Crystal	Space group	Theory	Bulk elastic modulus [GPa]	experiment
Hf4AlGa	#124	PET-MAD-S 1.6 (machine-learned potential)	94	-
CsScMo2O8	#164	r2SCAN	30	-
Ag	-	r2SCAN	105	bulk modulus = 103.6 GPa
Heusler Ni2MnSi	-	revPBE	174	-
NbCo2Pt	#123	PBEsol	267	-
SnSi3	#115	PBEsol	76	-
TiSiC2	#156	PET-OMat-S (machine-learned potential)	175	-
Au3Ga	#221	PBEsol	148	-